According to HSE06 ΔSCF on r2SCAN+rVV10 geometries, a surface Y atom (bonded to 5 O, and to O of the adsorbate; 1.4 Å below the adsorbate-free surface's top heavy atom; one of 3 alike) beside reacted acetic acid (split into C2H3O2 (on Y) and H (on O)) on fluorinated bixbyite Y2O3(111), with 3.1 bridging F per nm² (coverage 0.52 per nm²) (remark: its lab check passed, but had no case like this; its calibration, in a metal, may not carry over; other products may be lower; less sure for a transition metal in a compound) has an Y 3d5/2 core-level binding energy (CLBE, from the surface's pre-adsorption vacuum level, aligned to one measured peak) of 161.54 eV.